Hf$_2$TiS$_3$Se$_3$ (No. 146) | MS-B86bl | CBM effective mass: 0.61 m₀
RbAuTeSe$_2$ (No. 15) | PBEsol | CBM effective mass: 0.28 m₀
HfSn2S5Se (P3m1) | r2SCAN+D3(BJ)+SOC | CBM effective mass: 0.51 m₀
MgCdZn2Te2S2 (P2) | LMBJ | CBM effective mass: 0.25 m₀